Calculated properties

| formula | space group | case | method | remark | surface energy per unit area [J m-2] |
|---|---|---|---|---|---|
| SnCuNb (010) | Pnma, no. 62 | film 7.8 angstroms in thickness | BEEF-vdW | doubtful: it includes the strain energy of another functional's geometry | 1.58 |
| BaGa2Ge2 | P-3m1 | (10-11) surface, 6.7 Å film | PBEsol | - | 0.44 |
| V2CaO6 (001) | C2/c, no. 15 | film 8.3 angstroms in thickness | CHGNet 0.3.0 (machine-learned potential) | - | 0.42 |
| Ga5RhZr3 (10-10) | P-62m, no. 189 | film 5.7 angstroms in thickness | HSE06 | doubtful: it includes the strain energy of another functional's geometry | 1.73 |
| Ni3Rh (100) | Pmmn, no. 59 | film 8.2 angstroms in thickness | PET-OMat-S (machine-learned potential) | - | 1.91 |
| Sc3Te4 (110) | C2/m, no. 12 | film 7.8 angstroms in thickness | HSE06 | doubtful: it includes the strain energy of another functional's geometry | 0.58 |
| AlZnCuNi (110) | P4mm, no. 99 | film 8.2 angstroms in thickness | LDA | doubtful: it includes the strain energy of another functional's geometry | 1.71 |
| PtFeTi2 (110) | P4/mmm, no. 123 | film 6.0 angstroms in thickness | r2SCAN | - | 2.21 |
| Au3InSbBi (010) | P21/m, no. 11 | film 6.1 angstroms in thickness | HSE06 | doubtful: it includes the strain energy of another functional's geometry | 0.49 |
| Zn2Rh2Sr (100) | I4/mmm, no. 139 | film 8.5 angstroms in thickness | r2SCAN | - | 1.20 |
| RuIr2Co | P4/mmm | (110) surface, 5.7 Å film | r2SCAN | doubtful | 3.07 |
| Ti2CaSrO6 (100) | I-42m, no. 121 | film 10.8 angstroms in thickness | MACE-MPA-0 (machine-learned potential) | - | 0.84 |
| PtPdNi2 | R3m | (11-20) surface, 5.3 Å film | HSE06 | doubtful: it includes the strain energy of another functional's geometry | 1.72 |
| Sr2Si (110) | Pnma, no. 62 | film 8.6 angstroms in thickness | PBEsol | - | 0.65 |
| AlAg4 (110) | I4/m, no. 87 | film 4.5 angstroms in thickness | HSE06 | doubtful: it includes the strain energy of another functional's geometry | 1.02 |
| ZnHgMgTe3 (010) | Cm, no. 8 | film 8.9 angstroms in thickness | PBEsol+D3 | doubtful: it includes the strain energy of another functional's geometry | 0.45 |